Computed values

Calculations on a freestanding NW (wire axis ∥ [001], D = 0.59 nm) of orthorhombic zirconium disilicide (ZrSi<sub>2</sub>) (space group Cmcm, orthorhombic) (wire stoichiometry Zr<sub>2</sub>Si<sub>4</sub>, 6 atoms in the 1D unit cell) with r2SCAN meta-GGA yield a proportion of bulk bonds up to 3.27 Å long missing from the unrelaxed as-cut structure of 38 % and an undercoordinated atom fraction (as cut, before relaxation) of 100 %.